formula & space group & theory & mean Bader charge (Rb) [e] & mean Bader charge (O) [e] & mean Bader charge (I) [e] \\
\hline
orthorhombic Rb$_7$O$_2$I$_3$ & Cmmm, #65 & r2SCAN+rVV10 & 0.78 & -1.51 & -0.82 \\